First-principles data

Compound  Space group  Case  Theory  Remark  Result
CdS  P6_3mc, hexagonal  IDB*-type inversion domain boundary on the (11-20) plane  PBEsol on r2SCAN geometries  not checked against measurements  planar fault energy 122 mJ/m²
Pd  Fm-3m, cubic  intrinsic stacking fault (ISF) on (111), ε_∥ = −2% (biaxial, in-plane, tension positive)  r²SCAN  not checked against measurements  planar fault energy 135 mJ/m²
GaAs  F-43m, cubic  antiphase domain boundary on (110), after lateral sliding from ideal registry, at −3% strain along the plane normal, accounting for work done against the constant load  PBEsol on r2SCAN geometries  not checked against measurements  planar fault energy 439 mJ/m²
Ge  Fd-3m  coherent twin boundary on (111), under 3% compressive strain along the plane's normal, counting the work against that constant stress  LDA on r2SCAN geometries  not checked against measurements  planar fault energy 41.2 mJ/m²
GaN  P6_3mc, hexagonal  I_2 stacking fault on (0001), electron concentration 10×10²⁰ cm⁻³  LDA on r2SCAN geometries  not checked against measurements  planar fault energy 24.3 mJ/m²
ZnO  P6_3mc, hexagonal  I_2 stacking fault on (0001), free-hole density of 10×10²⁰ /cm³  HSE06 on r2SCAN geometries  not checked against measurements; the cell has little or no gap  planar fault energy 80.3 mJ/m²
Cu  Fm-3m, cubic  (111) nanotwin three interplanar spacings thick, for the two interfaces together  PBEsol on r2SCAN geometries  not checked against measurements  planar fault energy 44.6 mJ/m²
ZnS  F-43m, cubic  antiphase domain boundary on (110), after in-plane rigid-body translation from the ideal structure, hole concentration 10×10²⁰ cm⁻³  HSE06 on r2SCAN geometries  not checked against measurements; the cell has little or no gap  planar fault energy 1983 mJ/m²
SiC  P6_3mc, hexagonal  I_2 stacking fault on (0001)  r2SCAN with an RPA correction  -  planar fault energy -45.3 mJ/m²
Nb  Im-3m, cubic  coherent twin interface on the (112) plane, after lateral sliding from ideal registry, at +3% strain along the plane normal, accounting for work done against the constant tensile load  r²SCAN  not checked against measurements  planar fault energy 226 mJ/m²
AlN  P6_3mc, hexagonal  intrinsic I_1 fault on the (0001) plane, electron concentration 2×10²⁰ cm⁻³  HSE06 on r2SCAN geometries  not checked against measurements  planar fault energy 99.1 mJ/m²
Ru  Fm-3m  coherent twin boundary on (111)  LDA on r2SCAN geometries  not checked against measurements  planar fault energy -244 mJ/m²
InAs  F-43m  coherent twin boundary on (111), a rotation twin  HSE06 on r2SCAN geometries  not checked against measurements  planar fault energy 13.0 mJ/m²
Rh  Fm-3m, cubic  intrinsic stacking fault (ISF) on (111), ε_zz = −3% (z ∥ plane normal), enthalpy at the corresponding fixed σ_zz  RPBE on r2SCAN geometries  not checked against measurements  planar fault energy 181 mJ/m²
Ag  Fm-3m, cubic  coherent twin interface on the (111) plane  PBEsol on r2SCAN geometries  not checked against measurements  planar fault energy 12.5 mJ/m²
intrinsic-type stacking fault lying on (111) in substitutionally disordered ZB-ZnSe0.25S0.75  -  segregation not included  r²SCAN  this method missed its lab check  excess energy of the fault per unit area 13.7 mJ/m²
Al  Fm-3m, cubic  intrinsic stacking fault (ISF) on (111), ε_∥ = +2% (biaxial, in-plane, tension positive)  RPBE on r2SCAN geometries  not checked against measurements  planar fault energy 122 mJ/m²
Hf  P63/mmc  I1 stacking fault on (0001), under 2% compressive biaxial strain in the plane  PBEsol on r2SCAN geometries  not checked against measurements  planar fault energy 185 mJ/m²
BN  P6_3mc, hexagonal  I_2 stacking fault on (0001)  HSE06 on r2SCAN geometries  -  planar fault energy -237 mJ/m²
AlAs  F-43m, cubic  (110) APB with an in-plane rigid-body translation, translated along the interface relative to the ideal geometry  r²SCAN  not checked against measurements  planar fault energy 631 mJ/m²
intrinsic-type stacking fault lying on (111) in substitutionally disordered ZB-Ga0.25Al0.75P  -  segregation not included  PBEsol on r2SCAN geometries  the same calculation in r2SCAN missed its lab check  excess energy of the fault per unit area 17.1 mJ/m²
ZnSe  F-43m, cubic  (111) lamella of four hexagonal-stacked layers, for the two interfaces together  PBEsol on r2SCAN geometries  not checked against measurements  planar fault energy 39.8 mJ/m²
ZnTe  F-43m, cubic  antiphase domain boundary on (110), laterally displaced from the ideal geometry, in-plane biaxial strain ε = −2%  r²SCAN  not checked against measurements  planar fault energy 1247 mJ/m²
Pt3Ti  Pm-3m, cubic  coherent twin interface on the (111) plane  PBEsol on r2SCAN geometries  not checked against measurements  planar fault energy -45.0 mJ/m²
GaSb  F-43m  coherent twin boundary on (111), a rotation twin, with 10×10²⁰ free electrons per cm³  r²SCAN  not checked against measurements  planar fault energy 16.5 mJ/m²
BeSe  F-43m, cubic  (111) nanotwin three interplanar spacings thick, for the two interfaces together  HSE06 on r2SCAN geometries  not checked against measurements  planar fault energy 33.2 mJ/m²
GaP  F-43m, cubic  intrinsic stacking fault (ISF) on (111), 3% tensile strain normal to the plane, including the work done against the constant normal stress  HSE06 on r2SCAN geometries  not checked against measurements  planar fault energy 27.0 mJ/m²
W  Im-3m, cubic  coherent twin interface on the (112) plane, ε_∥ = +2% (biaxial, in-plane, tension positive)  r²SCAN  not checked against measurements  planar fault energy 864 mJ/m²
Si  P63/mmc  extrinsic stacking fault on (0001)  PBEsol on r2SCAN geometries  not checked against measurements  planar fault energy -83.9 mJ/m²
BeO  P6_3mc, hexagonal  I_2 stacking fault on (0001)  HSE06 on r2SCAN geometries  the same calculation in r2SCAN missed its lab check  planar fault energy 87.6 mJ/m²
CdTe  F-43m, cubic  intrinsic stacking fault (ISF) on (111), electron concentration 2×10²⁰ cm⁻³  LDA on r2SCAN geometries  not checked against measurements  planar fault energy 15.9 mJ/m²
InP  P6_3mc, hexagonal  extrinsic stacking fault (ESF) on (0001)  HSE06 on r2SCAN geometries  not checked against measurements  planar fault energy -27.6 mJ/m²